Simulation summary

When NiRuAl2 [P4/mmm] is calculated with r2SCAN meta-GGA, the average volume per atom is 12.6 Å^3/atom. When K3RuH7 [Fmm2] is calculated with r2SCAN meta-GGA, the average Bader volume of K is 21.3 Å³, the average Bader volume of Ru is 17.5 Å³ and the average Bader volume of H is 9.8 Å³.